With GGA-PBE, we obtain for CoPtAl<sub>2</sub> (No. 123) (remark: without LO-TO splitting) a top zone-centre optical mode of 401 cm⁻¹.